compound  space group  system  theory  remark  result  experiment
tetragonal Pb₂HfZrO₆  P4/mmm  -  DFT-PBE  doubtful  orientationally averaged effective hole mass (harmonic average) 1.731 mₑ  -
monoclinic ScGaN₂  P2/m  -  DFT-PBEsol  -  orientationally averaged effective hole mass (harmonic average) 0.508 mₑ  -
ReO3-type aluminum fluoride  -  under biaxial strain of -2% in the (001) plane  DFT (LDA)  doubtful  orientationally averaged effective hole mass (harmonic average) 2.127 mₑ  -
Ti3SiC4  P-43m  -  DFT (LDA)  -  orientationally averaged effective hole mass (harmonic average) 1.196 mₑ  -
tetragonal LaYGa₂O₆  I-42m  -  DFT-PBEsol  doubtful  orientationally averaged effective hole mass (harmonic average) 0.938 mₑ  -
hexagonal La2O3  P-3m1  -1% uniaxial strain along [0001]  r2SCAN+D3(BJ)  doubtful  orientationally averaged effective hole mass (harmonic average) 1.931 mₑ  -
buetschliite (K₂CaC₂O₆)  -  uniaxial strain ε = +4.5% along [1-100]  GLLB-SC  doubtful  orientationally averaged effective hole mass (harmonic average) 2.905 mₑ  -
monoclinic In₃GaP₄  Cm  under biaxial strain of +0.75% in the (001) plane  DFT-PBE  -  orientationally averaged effective hole mass (harmonic average) 0.134 mₑ; strain energy 0.936 meV atom⁻¹; average in-plane stress (σ_xx + σ_yy)/2 (tensile > 0) 0.829 GPa  -
CuCo4AlSe8  F-43m  -1.5% uniaxial strain along [111], other dimensions held  DFT-PBE  doubtful: the gap is so narrow that the bands may be inverted  orientationally averaged effective hole mass (harmonic average) 0.698 mₑ  -
NaLiTaNbO6  C2  -2% biaxial strain in the (100) plane  DFT-PBE  doubtful  orientationally averaged effective hole mass (harmonic average) 1.924 mₑ  -
orthorhombic TlBiBr₄  Cmmm  -  GLLB-SC  -  orientationally averaged effective hole mass (harmonic average) 0.560 mₑ  -
hexagonal GeSiC₂  P-6m2  uniaxial [0001] strain of +1%, laterally clamped  PBE+D3(BJ)  -  orientationally averaged effective hole mass (harmonic average) 0.526 mₑ  -
trigonal Mo₂Se₃Te  P3m1  under biaxial strain of -2.4% in the (0001) plane  PBE+D2  doubtful  orientationally averaged effective hole mass (harmonic average) 1.663 mₑ  -
trigonal ScGe₂SbSe₅  P3m1  -  rVV10  -  orientationally averaged effective hole mass (harmonic average) 0.762 mₑ  -
tetragonal Sr₂ScTaO₆  P4/mmm  -  DFT (LDA)  doubtful  orientationally averaged effective hole mass (harmonic average) 1.380 mₑ  -
RbAsF6  R-3  -1.6% uniaxial strain along [0001]  PBE+D3  doubtful: this method may have relaxed the cell to another structure than the given one  orientationally averaged effective hole mass (harmonic average) 4.133 mₑ; strain energy 0.448 meV atom⁻¹; axial stress under uniaxial loading (tensile positive) -0.541 GPa  -
trigonal In₂AlP₃  P3m1  in the unit cell of In₂AlAs₃  DFT-PBEsol  -  orientationally averaged effective hole mass (harmonic average) 0.128 mₑ; Voigt–Reuss–Hill shear modulus 33.83 GPa; E_VRH 80.32 GPa; elastic constant C11 92.44 GPa; elastic constant C12 20.83 GPa  -
monoclinic W₂Mo₂SSe₇  Cm  under biaxial strain of -1.5% in the (100) plane  GFN1-xTB (tight binding)  -  orientationally averaged effective hole mass (harmonic average) 0.822 mₑ; strain energy 4.949 meV atom⁻¹; average in-plane stress (σ_xx + σ_yy)/2 (tensile > 0) -2.829 GPa  -
orthorhombic Ba₃HfTi₂O₉  Amm2  -  DFT-PBEsol  doubtful  orientationally averaged effective hole mass (harmonic average) 1.387 mₑ  -
cubic Cs₂MoTlF₆  Fm-3m  -  PW91  doubtful  orientationally averaged effective hole mass (harmonic average) 8.697 mₑ  -
ZrGeSi2O8  P3m1  -  AM05  -  orientationally averaged effective hole mass (harmonic average) 1.931 mₑ  -
hexagonal WMo₃Te₈  P-6m2  -  r2SCAN+rVV10  doubtful  orientationally averaged effective hole mass (harmonic average) 1.450 mₑ  -
orthorhombic SrSnS₃  Pnma  uniaxial strain ε = +4.5% along [100]  DFT-PBE  -  orientationally averaged effective hole mass (harmonic average) 0.853 mₑ  -
rock-salt TlBr  Fm-3m  -  PBE+SOC  -  orientationally averaged effective hole mass (harmonic average) 0.439 mₑ  TlBr (cubic, Pm-3m): hole mass = 0.7 m_e (polaron)
orthorhombic WMoS₄  Pmma  3 GPa  r2SCAN+rVV10  -  orientationally averaged effective hole mass (harmonic average) 0.620 mₑ  -
tetragonal CaCdZn₆S₈  P-42m  -  DFT-PBE  -  orientationally averaged effective hole mass (harmonic average) 0.508 mₑ; Voigt–Reuss–Hill shear modulus 21.46 GPa; E_VRH 57.70 GPa; elastic constant C11 82.01 GPa; elastic constant C12 51.99 GPa  -
monoclinic zirconium titanate  Pc  in the unit cell of HfZrO₄  SCAN  doubtful  orientationally averaged effective hole mass (harmonic average) 1.639 mₑ  -
monoclinic GeSi₂N₄  Pm  under biaxial strain of -1.5% in the (100) plane  DFT-PBE  doubtful  orientationally averaged effective hole mass (harmonic average) 8.326 mₑ  -
monoclinic MgSnO₂  P2₁/m  uniaxial strain ε = -1% along [010]  revPBE+D3(BJ)  -  orientationally averaged effective hole mass (harmonic average) 1.150 mₑ; strain energy 0.350 meV atom⁻¹; axial stress under uniaxial loading (tensile positive) -0.621 GPa  -
tetragonal YCuF₂Cl₂  P4mm  -  DFT-PBE  doubtful  orientationally averaged effective hole mass (harmonic average) 1.062 mₑ  -
WMo3S8  P-6m2  +0.75% uniaxial strain along [11-20]  GFN1-xTB (tight binding)  -  orientationally averaged effective hole mass (harmonic average) 0.999 mₑ  -
alpha-germanium nitride  -  under biaxial strain of +2% in the (0001) plane  DFT-r2SCAN  doubtful  orientationally averaged effective hole mass (harmonic average) 1.306 mₑ  -